- Au1 Ga1 Se2 [I4̄2m, No. 121]: r²SCAN+rVV10 shifted to the HSE06 gap refractive index at 589 nm (across c) 3.01, refractive index at 589 nm (along c) 2.94
- Al1 Na2 O6 Rh2 [C2/m, No. 12]: r²SCAN shifted to the HSE06 gap refractive index at 589 nm (nearly perpendicular to the bc plane) 1.78, refractive index at 589 nm (at 9° from c) 1.86, refractive index at 589 nm (along b) 3.01